DFT results

## CuO (space group P42/mmc), +1.2% uniaxial strain parallel to [001]
PBEsol results
room-temperature resistivity: 32.5 micro-ohm cm

## NbWGe (space group P-62m)
PBEsol results
room-temperature resistivity: 78.1 micro-ohm cm